Computed values

NaLiMnO$_{3}$ (C2/m)
functional: r2SCAN+U
calculated direct gap E$_{g}$^dir: 2.58 eV

C14H19N7 (P-1)
functional: HSE06
calculated direct gap E$_{g}$^dir: 5.54 eV
calculated energy gap including spin-orbit interaction: 5.47 eV

CaBiRh$_{2}$O$_{6}$ (R3)
functional: HSE06
calculated direct gap E$_{g}$^dir: 0.73 eV

Zr$_{2}$Pd$_{2}$InSb (I$\bar{4}$2d)
functional: HSE06
calculated direct gap E$_{g}$^dir: 0.65 eV
calculated energy gap including spin-orbit interaction: 0.63 eV
calculated smallest direct gap including spin–orbit coupling (SOC): 0.63 eV

LaAuOSe (Cmme)
functional: GW (G₀W₀@r2SCAN)
calculated direct gap E$_{g}$^dir: 2.09 eV
Z$_{VBM}$: 0.78
QP weight at the CBM: 0.80
calculated energy gap including spin-orbit interaction: 1.65 eV
calculated smallest direct gap including spin–orbit coupling (SOC): 1.92 eV

K$_{2}$LiTe$_{2}$ (C2/m)
functional: HSE06
calculated direct gap E$_{g}$^dir: 2.13 eV
calculated energy gap including spin-orbit interaction: 1.89 eV
calculated smallest direct gap including spin–orbit coupling (SOC): 2.01 eV

RbPuSnSe$_{3}$ (P2$_{1}$/m)
functional: HSE06
calculated direct gap E$_{g}$^dir: 1.48 eV

Sb$_{3}$O$_{7}$F (Cmmm)
functional: HSE06
calculated direct gap E$_{g}$^dir: 1.82 eV
calculated energy gap including spin-orbit interaction: 1.11 eV
calculated smallest direct gap including spin–orbit coupling (SOC): 1.82 eV

α-Ni$_{2}$P$_{2}$O$_{7}$ (P2$_{1}$/c)
functional: HSE06
calculated direct gap E$_{g}$^dir: 5.03 eV

Na$_{2}$NdYSe$_{4}$ (P2/m)
functional: HSE06
remark: 4f levels left out
calculated direct gap E$_{g}$^dir: 2.56 eV

Cu$_{2}$FeTi$_{3}$S$_{8}$ (R$\bar{3}$m)
functional: HSE06
calculated direct gap E$_{g}$^dir: 0.21 eV

C$_{26}$H$_{26}$Br$_{2}$N$_{4}$O$_{2}$ (P$\bar{1}$)
functional: HSE06
calculated direct gap E$_{g}$^dir: 1.86 eV
calculated energy gap including spin-orbit interaction: 1.86 eV